zinc-blende GaAs, complex formed by O replacing As and a Ga-on-As antisite defect, minimum-energy configuration at every charge state
functional: DFT-HSE06
hydrostatic strain-induced shift in formation energy for charge state q = 0 at ΔV/V = -1.5%: -65 meV
hydrostatic strain-induced shift in formation energy for charge state q = 0 at ΔV/V = +1.5%: 55 meV
formation energy relative to the unstrained crystal at -2% biaxial strain in the (001) plane, most stable orientation, defect charge 0: -183 meV
formation energy relative to the unstrained crystal at +2% biaxial strain in the (001) plane, most stable orientation, defect charge 0: 4 meV
formation energy at -1% strain under [110] uniaxial stress relative to the unstrained crystal, charge state 0, energetically most favourable orientation: -96 meV
formation energy at +1% strain under [110] uniaxial stress relative to the unstrained crystal, charge state 0, energetically most favourable orientation: -43 meV

α-Ge, complex formed by a substitutional As dopant and a substitutional As dopant, minimum-energy configuration at every charge state
functional: DFT-HSE06
hydrostatic strain-induced shift in formation energy for charge state q = 0 at ΔV/V = -1.5%: 35 meV
hydrostatic strain-induced shift in formation energy for charge state q = 0 at ΔV/V = +1.5%: -37 meV
formation energy relative to the unstrained crystal at -2% biaxial strain in the (001) plane, most stable orientation, defect charge 0: 39 meV
formation energy relative to the unstrained crystal at +2% biaxial strain in the (001) plane, most stable orientation, defect charge 0: -84 meV
formation energy at -1% strain under [110] uniaxial stress relative to the unstrained crystal, charge state 0, energetically most favourable orientation: -12 meV
formation energy at +1% strain under [110] uniaxial stress relative to the unstrained crystal, charge state 0, energetically most favourable orientation: -43 meV

zinc-blende GaP [F-43m], S on P's site next to interstitial H, in its lowest form at each charge
functional: DFT-HSE06
remark: not checked against measurements
hydrostatic strain-induced shift in formation energy for charge state q = 0 at ΔV/V = -1.5%: 50 meV
hydrostatic strain-induced shift in formation energy for charge state q = 0 at ΔV/V = +1.5%: -51 meV
formation energy relative to the unstrained crystal at -2% biaxial strain in the (001) plane, most stable orientation, defect charge 0: 72 meV
formation energy relative to the unstrained crystal at +2% biaxial strain in the (001) plane, most stable orientation, defect charge 0: -80 meV
formation energy at -1% strain under [110] uniaxial stress relative to the unstrained crystal, charge state 0, energetically most favourable orientation: 9 meV
formation energy at +1% strain under [110] uniaxial stress relative to the unstrained crystal, charge state 0, energetically most favourable orientation: -30 meV

HfO2 [Pca2_1], complex formed by N replacing O and La replacing Hf, minimum-energy configuration at every charge state
functional: DFT-HSE06
remark: not checked against measurements
hydrostatic strain-induced shift in formation energy for charge state q = 0 at ΔV/V = -1.5%: 301 meV
hydrostatic strain-induced shift in formation energy for charge state q = 0 at ΔV/V = +1.5%: -292 meV
formation energy at -2% (001) biaxial strain relative to the unstrained crystal, q = 0: 373 meV
formation energy at +2% (001) biaxial strain relative to the unstrained crystal, q = 0: -367 meV
change in defect formation energy at -1% strain under uniaxial stress along [100], charge state 0: 98 meV
change in defect formation energy at +1% strain under uniaxial stress along [100], charge state 0: -93 meV

w-AlN, complex formed by interstitial N and S replacing N, minimum-energy configuration at every charge state
functional: DFT-HSE06
remark: not checked against measurements
hydrostatic strain-induced shift in formation energy for charge state q = 0 at ΔV/V = -1.5%: 374 meV
hydrostatic strain-induced shift in formation energy for charge state q = 0 at ΔV/V = +1.5%: -366 meV
formation energy at +2% (001) biaxial strain relative to the unstrained crystal, q = 0: -842 meV
formation energy at -1% strain under [100] uniaxial stress relative to the unstrained crystal, charge state 0, energetically most favourable orientation: 74 meV
formation energy at +1% strain under [100] uniaxial stress relative to the unstrained crystal, charge state 0, energetically most favourable orientation: -184 meV

Au [Fm-3m], substitutional P dopant
functional: DFT-PBEsol
remark: this method missed its lab check
formation energy relative to the unstrained crystal at -1.5% hydrostatic volume strain: -2 meV
formation energy relative to the unstrained crystal at +1.5% hydrostatic volume strain: -6 meV
E_f(ε) − E_f(0) for biaxial strain ε = +2% in the (111) plane, most favorable orientation: -50 meV
formation energy at -1% strain under [100] uniaxial stress relative to the unstrained crystal, energetically most favourable orientation: -4 meV
formation energy at +1% strain under [100] uniaxial stress relative to the unstrained crystal, energetically most favourable orientation: -7 meV

3C-SiC [F-43m], O on C's site next to a vacancy of Si, in its lowest form at each charge
functional: DFT-HSE06
remark: not checked against measurements
change in defect formation energy at -1.5% volumetric strain under hydrostatic deformation, charge state +1, Fermi level at the VBM: 2 meV
change in defect formation energy at +1.5% volumetric strain under hydrostatic deformation, charge state +1, Fermi level at the VBM: -15 meV
strain-induced change in formation energy of the defect in charge state +1 with the Fermi level at the valence band maximum, most favourable orientation, (001) biaxial strain of -2%: 5 meV
strain-induced change in formation energy of the defect in charge state +1 with the Fermi level at the valence band maximum, most favourable orientation, (001) biaxial strain of +2%: 49 meV
change in defect formation energy at -1% strain under uniaxial stress along [110] for charge state +1, most favorable orientation, Fermi level at the VBM: 19 meV
change in defect formation energy at +1% strain under uniaxial stress along [110] for charge state +1, most favorable orientation, Fermi level at the VBM: -3 meV

ZrSiO4 [I4_1/amd], complex formed by N replacing O and N replacing O, minimum-energy configuration at every charge state
functional: DFT-HSE06
remark: not checked against measurements
hydrostatic strain-induced shift in formation energy for charge state q = 0 at ΔV/V = -1.5%: 33 meV
hydrostatic strain-induced shift in formation energy for charge state q = 0 at ΔV/V = +1.5%: -45 meV
formation energy at -2% (001) biaxial strain relative to the unstrained crystal, q = 0: -75 meV
formation energy at +2% (001) biaxial strain relative to the unstrained crystal, q = 0: 28 meV
formation energy at -1% strain under [100] uniaxial stress relative to the unstrained crystal, charge state 0, energetically most favourable orientation: -43 meV
formation energy at +1% strain under [100] uniaxial stress relative to the unstrained crystal, charge state 0, energetically most favourable orientation: -15 meV